Relaxed structures from a DFT study of Au on Ga's site at the Ga core of the perfect 60° dislocation in GaAs (F-43m)

They can include metastable forms and reference structures, such as a clean host or a free molecule. Learned potentials proposed many of the starting structures, and made any amorphous part.

The defect in the dipole's cell (As288AuGa287), relaxed in r2SCAN:
576
Lattice="18.9511 -19.7375 -0.8986 22.6495 19.7375 0.508 0 0 16.0337" pbc="T T T"
As 23.012 -3.713 0.001
Ga 18.337 -2.883 -0.008
Ga 25.318 -2.874 -0.003
Ga 23.181 -6.176 0.136
As 16.1 -3.758 0.086
As 20.646 -16.859 0.217
Ga 23.025 -16.025 0.211
As 23.191 -13.558 0.24
As 25.609 -10.275 0.228
Ga 20.927 -9.457 0.225
As 20.873 -6.996 0.162
As 27.958 -6.921 0.197
Ga 16.269 -6.2 0.227
As 30.339 -3.437 0.159
Ga 16.092 -16.047 0.291
As 16.269 -13.59 0.344
Ga 25.555 -12.765 0.252
Ga 18.574 -12.747 0.277
As 18.622 -10.29 0.274
Ga 27.955 -9.437 0.264
Ga 30.299 -5.986 0.257
Ga 14.068 -9.492 0.398
As 14.012 -7.067 0.398
Ga 11.646 -3.019 0.419
As 11.14 -0.644 0.388
As 11.783 -10.304 0.53
Ga 32.873 -2.7 0.476
Ga 9.476 -6.372 0.631
As 7.164 -7.053 0.738
As 40.443 -0.439 0.659
Ga 35.789 0.435 0.746
As 9.473 -3.989 0.753
Ga 5.17 -2.857 0.885
As 33.35 -0.289 0.892
As 36.427 2.855 0.88
Ga 1.206 0.442 1.048
Ga 34.433 7.021 0.983
As 5.707 -0.44 1.079
Ga 8.133 0.33 1.074
As 8.82 2.743 1.141
Ga 32.154 3.876 1.075
As 32.138 6.294 1.11
As 29.875 3.147 1.169
As 11.315 6.003 1.247
Ga 27.555 7.084 1.25
Ga 29.816 10.276 1.182
Ga 11.357 3.451 1.264
Ga 13.652 6.925 1.321
As 13.658 9.447 1.268
As 27.519 9.502 1.266
Ga 16.002 10.274 1.344
As 16.066 12.763 1.35
Ga 25.331 13.59 1.349
Ga 25.457 3.731 1.42
As 18.405 6.153 1.402
As 25.313 6.181 1.354
Ga 20.713 6.981 1.401
As 20.669 9.445 1.375
Ga 22.974 10.281 1.354
As 23.027 12.739 1.384
Ga 18.426 13.559 1.394
As 25.503 16.043 1.429
As 14.446 -0.545 1.544
As 16.252 2.834 1.457
As 23.213 2.86 1.497
Ga 18.556 3.685 1.485
As 18.626 16.023 1.456
Ga 20.999 16.862 1.468
As 21.355 -0.442 1.732
As 28.163 -0.405 1.679
Ga 16.676 0.385 1.661
Ga 23.613 0.417 1.706
As 19.518 -3.719 2.019
As 26.6 -3.665 2.048
Ga 21.796 -2.883 1.976
Ga 30.113 0.89 1.952
Ga 14.935 -2.93 2.073
Ga 28.949 -2.774 2.083
Ga 19.536 -16.022 2.229
Ga 22.042 -12.734 2.245
As 22.095 -10.27 2.231
Ga 24.425 -9.454 2.223
As 17.42 -7.018 2.232
As 24.388 -6.981 2.156
Ga 19.7 -6.175 2.158
Ga 26.714 -6.139 2.177
As 17.203 -16.881 2.271
As 19.713 -13.564 2.271
As 29.121 -10.314 2.288
Ga 17.483 -9.468 2.284
As 31.479 -6.88 2.294
Ga 15.172 -12.746 2.364
As 15.196 -10.304 2.389
Ga 12.874 -6.267 2.419
Ga 33.856 -6.111 2.446
As 12.751 -3.853 2.403
As 34.028 -3.624 2.48
Ga 10.64 -9.525 2.554
As 10.617 -7.124 2.609
Ga 36.46 -2.857 2.567
As 37.01 -0.43 2.661
Ga 39.373 0.421 2.665
Ga 6.075 -6.209 2.765
Ga 8.461 -3.096 2.799
As 6.159 -3.778 2.865
Ga 35.384 3.756 2.898
As 35.527 6.198 2.974
As 9.046 -0.728 3.101
As 2.269 -0.412 3.054
Ga 4.648 0.437 3.083
Au 32.149 0.45 3.095
As 5.203 2.864 3.113
As 33.127 2.984 3.09
Ga 7.652 3.622 3.14
Ga 30.996 7.103 3.115
Ga 28.781 3.93 3.224
As 7.761 6.114 3.162
As 28.706 6.332 3.236
Ga 10.14 6.894 3.23
As 30.969 9.51 3.162
Ga 12.489 10.327 3.249
As 12.667 2.705 3.307
As 14.878 6.123 3.349
Ga 26.394 10.306 3.29
As 26.426 12.742 3.338
Ga 13.145 0.234 3.427
As 26.62 2.898 3.416
Ga 14.988 3.636 3.418
As 21.884 6.158 3.409
Ga 17.206 6.967 3.393
Ga 24.165 7.004 3.362
As 17.18 9.447 3.358
As 24.113 9.455 3.351
Ga 19.509 10.266 3.379
As 19.572 12.733 3.399
Ga 21.901 13.567 3.399
Ga 24.432 16.892 3.448
As 19.766 2.858 3.514
Ga 22.045 3.699 3.488
As 22.097 16.026 3.467
As 17.9 -0.445 3.713
Ga 20.163 0.409 3.701
Ga 27.043 0.458 3.701
As 24.806 -0.432 3.75
As 23.016 -3.709 4.009
Ga 18.34 -2.879 4.002
Ga 25.322 -2.864 4.006
Ga 23.184 -6.17 4.144
As 16.102 -3.753 4.096
As 20.644 -16.858 4.228
Ga 23.025 -16.024 4.221
As 23.192 -13.557 4.249
As 25.611 -10.271 4.237
Ga 20.933 -9.451 4.234
As 20.877 -6.991 4.171
As 27.966 -6.911 4.204
Ga 16.273 -6.194 4.237
As 30.358 -3.415 4.161
Ga 16.134 -16.025 4.291
Ga 25.557 -12.762 4.261
Ga 18.589 -12.737 4.284
As 18.629 -10.282 4.283
Ga 27.958 -9.43 4.273
Ga 30.309 -5.968 4.264
As 16.288 -13.574 4.352
Ga 14.076 -9.478 4.407
As 14.016 -7.055 4.407
Ga 11.645 -3.018 4.428
As 11.138 -0.643 4.397
As 11.791 -10.279 4.538
Ga 32.91 -2.681 4.461
Ga 9.476 -6.371 4.64
As 7.164 -7.052 4.745
As 40.423 -0.43 4.682
Ga 36.038 0.457 4.693
As 9.472 -3.988 4.762
Ga 5.17 -2.857 4.894
As 33.73 -0.318 4.871
As 36.485 2.89 4.866
Ga 34.446 7.051 4.994
As 5.708 -0.44 5.089
Ga 8.134 0.331 5.083
Ga 1.194 0.443 5.064
As 8.821 2.744 5.15
Ga 32.138 4.001 5.055
As 32.135 6.388 5.11
Ga 30.576 0.777 5.185
As 29.909 3.134 5.184
Ga 29.816 10.276 5.189
Ga 11.356 3.453 5.272
As 11.315 6.004 5.255
Ga 13.651 6.927 5.329
Ga 27.566 7.077 5.268
As 13.657 9.449 5.275
As 27.522 9.497 5.281
Ga 25.462 3.734 5.403
As 18.405 6.153 5.41
As 25.317 6.183 5.36
Ga 20.713 6.981 5.408
As 20.67 9.445 5.383
Ga 16.001 10.278 5.352
Ga 22.976 10.28 5.363
As 23.029 12.739 5.393
As 16.063 12.77 5.359
Ga 18.423 13.564 5.405
Ga 25.332 13.591 5.357
As 25.503 16.043 5.437
As 16.252 2.835 5.465
As 23.22 2.86 5.504
Ga 18.556 3.685 5.493
As 18.622 16.03 5.471
Ga 20.995 16.869 5.481
As 14.446 -0.543 5.553
As 21.368 -0.438 5.747
As 28.414 -0.296 5.669
Ga 16.677 0.386 5.67
Ga 23.63 0.417 5.724
As 19.524 -3.714 6.028
As 26.617 -3.64 6.049
Ga 21.801 -2.878 5.984
Ga 14.934 -2.928 6.082
Ga 28.95 -2.71 6.064
Ga 19.541 -16.019 6.243
As 22.099 -10.264 6.24
Ga 24.429 -9.446 6.231
As 17.426 -7.011 6.241
As 24.397 -6.97 6.163
Ga 19.704 -6.169 6.167
Ga 26.725 -6.12 6.181
As 17.207 -16.879 6.286
As 19.716 -13.561 6.282
Ga 22.045 -12.73 6.255
As 29.121 -10.313 6.296
Ga 17.489 -9.458 6.293
As 31.478 -6.878 6.302
Ga 15.183 -12.73 6.367
As 15.205 -10.294 6.396
Ga 12.874 -6.264 6.429
As 12.75 -3.85 6.412
Ga 33.852 -6.103 6.454
As 34.017 -3.606 6.508
Ga 10.64 -9.52 6.566
As 10.616 -7.121 6.619
Ga 36.454 -2.85 6.582
As 37.004 -0.426 6.733
Ga 39.372 0.425 6.714
Ga 32.512 0.69 6.748
Ga 6.075 -6.21 6.774
Ga 8.46 -3.096 6.808
As 6.159 -3.778 6.874
Ga 35.438 3.78 6.883
As 33.156 3.055 7.02
As 35.544 6.207 6.971
As 9.045 -0.728 7.11
As 2.269 -0.412 7.064
Ga 4.648 0.437 7.092
As 5.203 2.864 7.122
Ga 7.652 3.622 7.149
Ga 30.987 7.12 7.133
Ga 28.781 3.877 7.189
As 7.761 6.114 7.171
Ga 10.14 6.895 7.239
As 30.965 9.522 7.178
As 12.666 2.706 7.315
As 28.718 6.295 7.251
Ga 12.489 10.329 7.258
Ga 26.395 10.308 7.298
As 26.426 12.744 7.347
Ga 13.144 0.235 7.434
As 26.605 2.917 7.42
Ga 14.987 3.637 7.426
As 14.878 6.125 7.357
As 21.884 6.16 7.417
Ga 17.206 6.968 7.4
Ga 24.166 7.002 7.367
As 17.18 9.448 7.364
As 24.115 9.454 7.359
Ga 19.51 10.267 7.386
As 19.572 12.734 7.406
Ga 21.902 13.567 7.406
As 19.769 2.858 7.52
Ga 22.047 3.702 7.49
As 22.098 16.026 7.474
Ga 24.432 16.892 7.457
Ga 27.144 0.509 7.62
As 17.9 -0.444 7.721
As 24.893 -0.414 7.742
Ga 20.163 0.41 7.708
As 23.027 -3.699 8.016
Ga 18.34 -2.878 8.01
Ga 25.335 -2.854 8.006
As 16.102 -3.752 8.104
As 20.646 -16.858 8.24
Ga 23.026 -16.023 8.232
As 25.611 -10.271 8.245
Ga 20.933 -9.448 8.242
As 20.882 -6.987 8.179
As 27.963 -6.913 8.211
Ga 16.272 -6.193 8.245
Ga 23.19 -6.163 8.15
As 30.334 -3.422 8.164
Ga 16.112 -16.037 8.296
As 23.192 -13.556 8.259
Ga 25.557 -12.762 8.27
Ga 18.581 -12.74 8.292
As 18.629 -10.283 8.291
Ga 27.957 -9.431 8.28
Ga 30.302 -5.973 8.271
As 16.276 -13.581 8.359
Ga 14.072 -9.48 8.414
As 14.016 -7.057 8.415
Ga 11.645 -3.016 8.438
As 11.137 -0.641 8.406
As 11.789 -10.29 8.545
Ga 32.859 -2.714 8.504
Ga 9.476 -6.37 8.65
As 40.439 -0.438 8.706
Ga 35.863 0.45 8.712
As 7.164 -7.05 8.758
As 9.472 -3.987 8.771
As 33.434 -0.286 8.785
Ga 5.171 -2.859 8.904
As 36.447 2.869 8.874
Ga 32.147 3.962 9.047
Ga 34.445 7.041 8.994
As 5.705 -0.441 9.1
Ga 8.132 0.33 9.093
Ga 1.204 0.443 9.08
As 32.134 6.353 9.106
As 8.82 2.743 9.159
As 29.907 3.12 9.189
Ga 29.813 10.281 9.203
Ga 11.356 3.452 9.281
As 11.315 6.004 9.264
Ga 13.651 6.927 9.337
Ga 27.566 7.073 9.262
As 13.657 9.449 9.284
As 27.522 9.494 9.287
Ga 25.453 3.735 9.418
As 18.405 6.154 9.417
As 25.317 6.183 9.369
Ga 20.712 6.982 9.415
As 20.67 9.446 9.391
Ga 16.001 10.278 9.357
Ga 22.975 10.281 9.37
As 23.028 12.739 9.402
As 16.064 12.771 9.364
Ga 18.424 13.561 9.413
Ga 25.332 13.591 9.366
As 25.503 16.043 9.447
As 16.251 2.835 9.472
As 23.215 2.859 9.509
Ga 18.555 3.686 9.498
As 18.623 16.027 9.481
Ga 20.997 16.864 9.491
As 14.444 -0.544 9.559
As 21.384 -0.436 9.741
As 28.287 -0.359 9.734
Ga 16.674 0.386 9.675
Ga 23.652 0.418 9.701
As 19.525 -3.713 10.035
Ga 21.802 -2.878 9.989
As 26.611 -3.652 10.06
Ga 14.933 -2.928 10.089
Ga 28.96 -2.765 10.105
Ga 30.262 0.911 10.095
Ga 19.528 -16.023 10.249
As 22.096 -10.267 10.248
Ga 24.427 -9.45 10.239
As 17.425 -7.013 10.248
As 24.393 -6.974 10.172
Ga 19.704 -6.169 10.174
Ga 26.721 -6.13 10.191
As 17.189 -16.884 10.291
As 19.709 -13.564 10.29
Ga 22.04 -12.733 10.263
As 29.12 -10.315 10.304
Ga 17.487 -9.46 10.3
As 31.476 -6.881 10.309
Ga 15.18 -12.732 10.378
As 15.202 -10.296 10.403
Ga 12.873 -6.265 10.436
As 12.75 -3.852 10.42
Ga 33.852 -6.115 10.464
As 34.012 -3.63 10.509
Ga 10.641 -9.524 10.571
As 10.617 -7.125 10.626
Ga 36.442 -2.858 10.587
As 36.942 -0.422 10.71
Ga 39.331 0.421 10.702
Ga 6.076 -6.213 10.787
Ga 8.461 -3.097 10.818
As 6.16 -3.781 10.884
Ga 32.546 0.729 10.859
Ga 35.453 3.784 10.903
As 33.164 3.083 11.035
As 35.539 6.208 10.98
As 9.048 -0.73 11.118
As 2.268 -0.414 11.081
Ga 4.648 0.437 11.104
As 5.202 2.864 11.133
Ga 30.996 7.106 11.131
Ga 7.652 3.622 11.159
Ga 28.765 3.911 11.196
As 7.76 6.113 11.18
Ga 10.14 6.893 11.247
As 30.968 9.51 11.184
As 12.667 2.705 11.323
As 28.713 6.317 11.259
Ga 12.488 10.326 11.266
Ga 26.394 10.306 11.304
Ga 13.145 0.234 11.443
As 26.601 2.912 11.43
Ga 14.988 3.637 11.434
As 14.878 6.124 11.365
As 21.883 6.158 11.423
Ga 17.206 6.968 11.407
Ga 24.163 7.003 11.375
As 17.179 9.448 11.372
As 24.113 9.454 11.367
Ga 19.508 10.266 11.395
As 19.571 12.733 11.416
As 26.426 12.741 11.354
Ga 21.901 13.565 11.416
As 19.764 2.857 11.526
Ga 22.041 3.7 11.497
As 22.097 16.025 11.487
Ga 24.431 16.891 11.466
As 17.9 -0.446 11.722
Ga 20.163 0.409 11.703
Ga 27.048 0.491 11.686
As 24.824 -0.433 11.764
As 23.018 -3.707 12.025
Ga 18.339 -2.88 12.016
Ga 25.326 -2.869 12.018
As 16.101 -3.755 12.111
As 20.633 -16.86 12.248
Ga 23.018 -16.025 12.239
As 20.877 -6.992 12.187
As 27.96 -6.919 12.221
Ga 23.184 -6.171 12.16
As 30.339 -3.435 12.192
Ga 16.11 -16.041 12.311
As 23.188 -13.559 12.266
Ga 25.553 -12.765 12.278
Ga 18.577 -12.743 12.302
As 18.625 -10.287 12.3
As 25.608 -10.274 12.254
Ga 20.929 -9.453 12.25
Ga 27.955 -9.437 12.289
Ga 16.271 -6.196 12.252
Ga 30.302 -5.988 12.284
As 16.273 -13.585 12.368
Ga 14.07 -9.484 12.422
As 14.014 -7.061 12.422
Ga 11.645 -3.019 12.446
As 11.139 -0.644 12.414
Ga 32.877 -2.744 12.513
As 11.787 -10.294 12.553
Ga 9.476 -6.374 12.658
As 40.397 -0.43 12.708
Ga 35.891 0.436 12.741
As 7.166 -7.062 12.768
As 9.472 -3.991 12.78
As 33.486 -0.327 12.808
Ga 5.172 -2.858 12.911
As 36.45 2.862 12.889
Ga 34.443 7.036 13.006
As 5.713 -0.442 13.106
Ga 8.137 0.33 13.1
Ga 1.178 0.443 13.085
Ga 32.131 3.959 13.07
As 32.132 6.348 13.12
As 8.823 2.743 13.166
As 29.89 3.119 13.191
Ga 29.819 10.265 13.213
Ga 11.358 3.452 13.289
As 11.316 6.003 13.272
Ga 13.652 6.926 13.346
Ga 27.559 7.08 13.276
As 13.658 9.447 13.292
As 27.52 9.499 13.295
Ga 25.445 3.737 13.428
As 18.404 6.153 13.426
As 25.312 6.185 13.377
Ga 20.712 6.979 13.423
As 20.669 9.443 13.399
Ga 16.002 10.275 13.368
Ga 22.974 10.278 13.378
As 23.029 12.736 13.409
As 16.063 12.764 13.374
Ga 18.421 13.564 13.422
Ga 25.332 13.59 13.373
As 16.251 2.833 13.481
As 23.206 2.859 13.516
Ga 18.555 3.684 13.507
As 18.616 16.031 13.488
As 25.506 16.041 13.453
Ga 20.988 16.868 13.497
As 14.446 -0.546 13.567
As 21.349 -0.445 13.75
As 28.263 -0.363 13.747
Ga 16.677 0.384 13.682
Ga 23.603 0.416 13.718
As 19.519 -3.719 14.043
Ga 21.796 -2.884 13.998
As 26.602 -3.658 14.07
Ga 14.933 -2.932 14.097
Ga 28.947 -2.771 14.121
Ga 30.256 0.899 14.079
Ga 24.424 -9.454 14.248
As 24.39 -6.978 14.181
Ga 19.7 -6.174 14.183
Ga 26.717 -6.137 14.202
As 17.182 -16.886 14.307
Ga 19.522 -16.026 14.261
As 19.706 -13.567 14.299
Ga 22.037 -12.736 14.272
As 22.093 -10.27 14.257
As 29.119 -10.318 14.313
Ga 17.483 -9.465 14.309
As 17.421 -7.017 14.256
As 31.476 -6.888 14.321
Ga 15.174 -12.739 14.388
As 15.198 -10.302 14.411
Ga 12.872 -6.271 14.444
As 12.75 -3.856 14.429
Ga 33.853 -6.121 14.475
As 34.012 -3.64 14.528
Ga 10.639 -9.532 14.58
As 10.615 -7.131 14.636
Ga 36.438 -2.856 14.599
Ga 39.312 0.419 14.728
Ga 6.076 -6.211 14.791
Ga 8.461 -3.097 14.825
As 36.914 -0.42 14.76
As 6.16 -3.779 14.89
Ga 32.538 0.682 14.872
Ga 35.444 3.77 14.918
As 33.158 3.046 15.044
As 35.533 6.198 14.99
As 9.048 -0.729 15.127
As 2.273 -0.415 15.072
Ga 4.65 0.437 15.104
As 5.203 2.864 15.137
Ga 7.652 3.621 15.165
Ga 28.749 3.91 15.21
As 7.76 6.112 15.187
Ga 31.001 7.081 15.156
As 30.971 9.491 15.2
As 12.667 2.704 15.332
As 28.707 6.316 15.264
Ga 10.14 6.892 15.255
Ga 12.488 10.321 15.275
Ga 26.391 10.31 15.312
As 26.587 2.91 15.438
Ga 14.988 3.636 15.443
As 14.878 6.123 15.374
As 21.881 6.158 15.434
Ga 17.206 6.967 15.417
Ga 24.162 7.001 15.387
As 17.179 9.446 15.381
As 24.112 9.453 15.376
Ga 19.509 10.264 15.403
As 19.573 12.731 15.421
As 26.425 12.745 15.362
Ga 21.902 13.565 15.421
Ga 13.146 0.233 15.451
As 19.765 2.857 15.537
Ga 22.042 3.7 15.511
As 22.099 16.024 15.487
Ga 24.433 16.889 15.471
As 17.894 -0.448 15.735
Ga 20.155 0.407 15.721
Ga 26.996 0.484 15.677
As 24.783 -0.443 15.76
